DFT results

At the DFT-LDA level, orthorhombic Y2LuAu5 [No. 38] (remark: doubtful: it includes the strain energy of another functional's geometry) shows a ΔE_mix vs. P-62m Y3Au5 and P-62m Lu3Au5 of -1.150 meV per atom.